Simulation summary

Task: estimate the LDA result for MgZnTe2 (P3m1) (remark: doubtful).
Answer: lowest optical phonon at the zone centre (negative if imaginary) 32.25 cm⁻¹

Q: What does SevenNet-0 (machine-learned potential) give for IrNi3Si2 (P-3m1)?
A: The lowest optical phonon at the zone centre (negative if imaginary) is 66.68 cm⁻¹.

Q: What does optB88-vdW give for CdHgSSe (P3m1) (-1% biaxial strain in the (0001) plane)?
A: The lowest optical phonon at the zone centre (negative if imaginary) is 23.00 cm⁻¹.

Q: What does PET-MAD-S 1.6 (machine-learned potential) give for Ga₃N₄Sb (P3m1)?
A: The lowest optical phonon at the zone centre (negative if imaginary) is 49.41 cm⁻¹.

Task: estimate the SevenNet-0 (machine-learned potential) result for KPtIn (F-43m).
Answer: lowest optical phonon at the zone centre (negative if imaginary) 78.84 cm⁻¹

Q: What does PBE give for RuSi₂Zr (P4/mmm)?
A: The lowest optical phonon at the zone centre (negative if imaginary) is -101.2 cm⁻¹.

Task: estimate the PBE result for AgF₆TiTl₂ (Fm3̄m).
Answer: lowest optical phonon at the zone centre (negative if imaginary) -54.77 cm⁻¹

Task: estimate the PET-OMAD-S+D3(BJ) (machine-learned potential) result for ordered InSe₀.₇₅S₀.₂₅ (P3m1).
Answer: lowest optical phonon at the zone centre (negative if imaginary) 22.08 cm⁻¹

Task: estimate the PET-OMat-S+D3(BJ) (machine-learned potential) result for As₂Mg₃ (Pn3̄m) (+2.4% biaxial strain in (001), no Poisson relaxation).
Answer: lowest optical phonon at the zone centre (negative if imaginary) -53.59 cm⁻¹

Q: What does PET-OMat-S (machine-learned potential) give for AuCuSn₂ (P3̄m1)?
A: The lowest optical phonon at the zone centre (negative if imaginary) is 30.87 cm⁻¹.

Q: What does PBE give for corundum-type In₂O₃ (+3.6% biaxial strain in (0001), no Poisson relaxation)?
A: The lowest optical phonon at the zone centre (negative if imaginary) is 104.6 cm⁻¹.

Q: What does PBE give for ScInN2 (R-3m)?
A: The lowest optical phonon at the zone centre (negative if imaginary) is 125.9 cm⁻¹.

Q: What does PET-OMat-S (machine-learned potential) give for ordered Sn₁.₅Ge₀.₅C (P3m1)?
A: The lowest optical phonon at the zone centre (negative if imaginary) is 50.38 cm⁻¹.

Q: What does r2SCAN give for CuSi₂Zr (P4/nmm) (-3% (001) biaxial strain)?
A: The lowest optical phonon at the zone centre (negative if imaginary) is 142.0 cm⁻¹.

Task: estimate the PBEsol result for C₂SiZr (P3m1).
Answer: lowest optical phonon at the zone centre (negative if imaginary) 165.5 cm⁻¹

Task: estimate the MACE-MPA-0 (machine-learned potential) result for La2TiFeO6 (P4/mmm).
Answer: lowest optical phonon at the zone centre (negative if imaginary) -100.9 cm⁻¹

Task: estimate the PBE result for hcp Au (P6₃/mmc) (+1.6% biaxial strain in (112̄0), no Poisson relaxation).
Answer: lowest optical phonon at the zone centre (negative if imaginary) 30.21 cm⁻¹

Q: What does PBE give for ordered Cd₀.₅Hg₀.₅Se (P3m1) (-1.5% [11̄00] uniaxial strain)?
A: The lowest optical phonon at the zone centre (negative if imaginary) is 26.57 cm⁻¹.

Task: estimate the SevenNet-0 (machine-learned potential) result for CoPtNi2Si4 (P21/m).
Answer: lowest optical phonon at the zone centre (negative if imaginary) 53.00 cm⁻¹

Q: What does SevenNet-0 (machine-learned potential) give for GeHgLi₄O₄ (C2/m)?
A: The lowest optical phonon at the zone centre (negative if imaginary) is -96.01 cm⁻¹.

Q: What does PBE give for Ge₂PbSe₃ (P3̄m1) (using the PbSn₂Se₃ cell parameters)?
A: The lowest optical phonon at the zone centre (negative if imaginary) is -114.6 cm⁻¹.

Task: estimate the PBEsol result for TiSi (Cmmm) (+3% biaxial strain in the (010) plane).
Answer: lowest optical phonon at the zone centre (negative if imaginary) 185.2 cm⁻¹

Q: What does PET-OMat-S (machine-learned potential) give for CdPbSSe (R3m)?
A: The lowest optical phonon at the zone centre (negative if imaginary) is 22.06 cm⁻¹.

Q: What does PBEsol give for AlInPt (F4̄3m) (+3.6% biaxial strain in (001), no Poisson relaxation)?
A: The lowest optical phonon at the zone centre (negative if imaginary) is 135.6 cm⁻¹.